{"formula": "diffusion of the pair of substitutional Si and a vacancy on Ni sites along the Σ5 (310)[001] symmetric tilt grain boundary in CsCl-type NiAl", "xc": "DFT (r2SCAN)", "remark": "not checked against measurements; the defect's lowest form includes an antisite, and might come apart", "segregation energy from the same defect in bulk NiAl (negative if bound) [eV]": -1.55}